Calculated properties

r2SCAN, harmonic gives Ni2BeSi [Fm-3m] (element: Ni) a 1D u_rms(Ni) at 298 K (r2SCAN) of 0.081 Å.